Calculated properties

transition-state theory on HSE06-D3(BJ)//r2SCAN+rVV10 predicts that the reaction HCl(g) → Cl* + H* (dissociative adsorption) at two atoms of one trimer (bare As and bare As) on bare GaAs(111)B-(2×2) (lateral cell area of 1.66 nm²) (remark: r2SCAN+rVV10 missed its lab check on barriers; a lower path may exist) has a log10 of the rate of crossing the barrier in s⁻¹ (from the gas at 1 Torr, per free site, 400 °C) of -4.9, a log10 of the rate of crossing the barrier in s⁻¹ (from the gas at 1 Torr, per free site, 550 °C) of -3.4, a log10 of the rate of crossing the barrier in s⁻¹ (from the gas at 1 Torr, per free site, 700 °C) of -2.3, a log10 of the rate constant of crossing the barrier in s⁻¹ (from the adsorbed state, 400 °C) of 1.5, a log10 of the rate constant of crossing the barrier in s⁻¹ (from the adsorbed state, 550 °C) of 3.5 and a log10 of the rate constant of crossing the barrier in s⁻¹ (from the adsorbed state, 700 °C) of 4.9.
G0W0@ωB97X-D3(BJ)//ωB97X-D3(BJ) predicts that gaseous BF3(NH3) (name: amminetrifluoroboron) (remark: not checked against measurements) has a binding energy of occupied level 9 (counted from the highest, with levels of like energy grouped) of 30.9 eV, a binding energy of occupied level 10 (counted from the highest, with levels of like energy grouped) of 36.2 eV and a binding energy of occupied level 11 (counted from the highest, with levels of like energy grouped) of 37.4 eV.
RPBE//r2SCAN+rVV10 gives the ligand transfer F* + SiBr(CH3)3 → Br* + SiF(CH3)3, which hands Br to a top La atom (originally bonded to 9 F) on LaF3(0001) (1.33 nm² cell) (remark: r2SCAN+rVV10 missed its lab check on barriers; a more strongly bound state lies off this path; includes a rearrangement after desorption) an overall barrier (largest rise from any state to a later one, desorption included) of 1.52 eV.
rev-vdW-DF2 predicts that the reaction Si3H8* → SiH3SiHSiH3* + H* on Si-terminated CoSi2(111) precovered with 2.7 Me-amd per nm² (1.49 nm² cell, Me-amd: N,N'-dimethylacetamidinate) (remark: this method missed its lab check on clean surfaces' barriers; the layer has a lower arrangement that the search missed; the surface itself rearranges; the layer rearranges into a higher form than its reference, and a lower one may exist) has an activation barrier from the adsorbed reactant of 0.69 eV and an energy of the transition state relative to the gas-phase reactant of 0.19 eV.
PBE0-D3(BJ)//ωB97X-D3(BJ) predicts that the gas-phase formation of Y(C2H5)Cl2 and Zn(C2H5)Cl from YCl3 and Zn(C2H5)2 via ligand exchange (remark: not checked against measurements) has a reaction enthalpy at 298 K of 59.2 kJ/mol.
r2SCAN on HSE06 geometries predicts that the Cl(O)–Y(Zr) complex in monoclinic ZrO2 (charge +1, spin 1/2, on the O site with 3 Zr at a mean 2.09 Å, about C1 symmetry, nucleus: O with 4 Zr at 2.17 to 2.28 Å, 2.82 Å from the atom with the most spin) (remark: this charge is never the stable one; in a test radical the isotropic part was over 25% off the all-electron value) has an isotropic ¹⁷O hyperfine coupling a of -5.78 MHz and an axial ¹⁷O hyperfine coupling b (A∥ = a + 2b) of -4.83 MHz.
r2SCAN+rVV10 gives a shorted metal-ferroelectric-metal structure of Pca2_1 Hf0.5Zr0.5O2(001) with Mo(110) as top and bottom electrodes (film of 8 cation layers, cation-ordered alloy, lattice-matched bcc Mo, sharp interfaces and a single domain, cubic fluorite as the P = 0 reference, upward polarization, one extra O atom between bottom-counted cation planes 3 and 4, areal density (1/79) Å⁻², no net charge in the cell, plane numbering starting at the interface P points away from) (remark: not checked against measurements) a defect-induced band shift relative to the Fermi level in cation plane 1 of 0.00 eV, a defect-induced band shift relative to the Fermi level in cation plane 2 of -0.05 eV, a defect-induced band shift relative to the Fermi level in cation plane 3 of -0.06 eV, a defect-induced band shift relative to the Fermi level in cation plane 4 of -0.08 eV, a defect-induced band shift relative to the Fermi level in cation plane 5 of -0.01 eV and a defect-induced band shift relative to the Fermi level in cation plane 6 of 0.00 eV.
HSE06-D3//r2SCAN+rVV10 predicts that AlEt3 adsorbed on Ge(100)-(2×1), with one OH and one H on each dimer, and every OH on the same side of the row (coverage 0.78 per nm², reacted: split into AlC4H11O (with OH from the surface, on O) and C2H5 (on Ge), 1 Al-C bond opened) (remark: not checked against measurements; counts from the monomer, though the vapour can be largely dimers; other products may be lower) has a reactive adsorption energy from the gas (negative if exothermic) of -2.91 eV.
r2SCAN+rVV10 predicts that a gain peak (mostly the O-H stretch of hydrogen-bonded OH bonded to Si) in the infrared difference spectrum (after less before, reacting groups only, field normal to the surface, 20 cm-1 line width) of the step In-O-H* + HfCl4 → In-O-HfCl3* + HCl (earlier: InMe3 binds at O-H and loses Me as CH4, then H2O replaces the grafted group's Me with OH, releasing CH4 (twice)) on α-cristobalite SiO2(101) with 4.9 single silanols per nm² (1.6 nm² cell) (remark: not checked against measurements; the product may have lower forms) has an infrared intensity gained (per cell, as that of one line of the same height) of 450 km/mol.
r2SCAN ΔSCF on r2SCAN+rVV10 geometries gives an F atom (in C4F6; bonded to C; F-C 1.30 Å) of reacted hexafluorobutadiene (rearranged) on bare (101) surface of anatase TiO2 (surface concentration Γ = 0.86 nm⁻²) (remark: its lab check passed, but had no case like this; other products may be lower) a core-level F 1s binding energy (from the vacuum level of the adsorbate-free surface, calibrated to one measured line) of 694.38 eV.
LAK on r2SCAN geometries predicts that an O atom (bonded to 1 In and 2 Ga; 2.63 Å from the defect) at interstitial H (charge +1; as a hydroxyl; nearest metals Ga at 2.4 Å, Zn at 2.5 Å, Ga at 3.2 Å, Ga at 3.3 Å and In at 3.4 Å) in amorphous InGaZnO4 (cooled at 270 K/ps) (remark: such values missed their lab check; a learned potential made the glass) has a quadrupole coupling C_Q of ¹⁷O of 4.22 MHz.
DD-r2SCAN gives the Si(La) defect in hexagonal La2O3 in P-3m1, #164 (total magnetic moment 0 μB for q = +1 and 1 μB for q = 0) (remark: one charge is never the lowest (negative U); depends on the cell's size; from an extrapolated curve; such values missed their lab check) a relaxation energy (charge 0, from the geometry of charge +1) of 0.98 eV and a Huang Rhys factor (charge 0, from the geometry of charge +1) of 31.